Simulation summary

BLYP predicts that a neutral Li antisite on the Y site (Li_{Y}) in Li2YScSe4 (P2/m, #10) (32-atom supercell, referenced to the pure elements) (remark: doubtful: it includes the strain energy of another functional's geometry) has a formation energy of 4.22 eV. PBEsol predicts that a neutral P vacancy (6-fold site) in MgCr6P4 (P-6m2) (33-atom cell, from the pure elements) (remark: doubtful) has a formation energy of 3.91 eV. PET-OMAD-S (machine-learned potential) predicts that a neutral Ga antisite on the Ir site (Ga_{Ir}) in Y2Ir3Ga (R-3m, #166) (24-atom supercell, referenced to the pure elements) has a formation energy of 0.12 eV. LDA gives a neutral Ru-on-P antisite (next to 8 Ru and 1 Ti) in TiRu3P2 (Pmc21) (24-atom cell, from the pure elements) (remark: doubtful: it includes the strain energy of another functional's geometry) a formation energy of 3.35 eV. LDA predicts that a neutral K vacancy defect (Vac_{K}) in KNa2Au3As2 (R-3m, #166) (32-atom supercell, referenced to the pure elements) (remark: doubtful: it includes the strain energy of another functional's geometry) has a formation energy of 2.49 eV. HSE06 gives a neutral Hf vacancy defect (Vac_{Hf}) in HfZrMoRh (P4mm, #99) (32-atom supercell, referenced to the pure elements) (remark: doubtful: it includes the strain energy of another functional's geometry) a formation energy of 4.51 eV. r2SCAN predicts that a neutral Co vacancy in CoCu6Al (P4/mmm) (32-atom cell, from the pure elements) has a formation energy of 0.95 eV. HSE06 predicts that a neutral Au vacancy in RhNiAuIn (F-43m) (32-atom cell, from the pure elements) (remark: doubtful: it includes the strain energy of another functional's geometry) has a formation energy of 1.58 eV. OFR2 predicts that a neutral Ag-on-Ca antisite in CaAg4P2 (P42/mnm) (28-atom cell, from the pure elements) (remark: doubtful: it includes the strain energy of another functional's geometry) has a formation energy of 3.77 eV. PBEsol predicts that a neutral Mg antisite on the Au site (Mg_{Au}) in Mg4Au2Sn (R-3m, #166) (28-atom supercell, referenced to the pure elements) has a formation energy of 1.56 eV. r²SCAN+SOC predicts that a neutral Zn vacancy (site 2 of 4) in Zn7Ga3 (P-1) (30-atom cell, Zn-rich) (remark: doubtful: it includes the strain energy of another functional's geometry) has a formation energy of 0.11 eV. HSE06 predicts that a neutral O vacancy defect (Vac_{O}) in Ba3SiO (Imma, #74) (30-atom supercell, referenced to the pure elements) (remark: doubtful: it includes the strain energy of another functional's geometry) has a formation energy of 6.21 eV.